Simulation summary

Within PBEsol, Te migration along the Σ5 (310)[001] symmetric tilt grain boundary in fcc Ag (remark: the same calculation in r2SCAN missed its lab check) is found to have a segregation energy referenced to the solute's lowest-energy site in bulk Ag (negative values favor segregation) of -0.70 eV.